bare (110) face of tungsten, triisobutylaluminium adsorbed, surface cell area 1.48 nm²
functional: optB88-vdW//r²SCAN+rVV10
remark: not checked against measurements
non-dissociative adsorption energy (negative if bound): -2.54 eV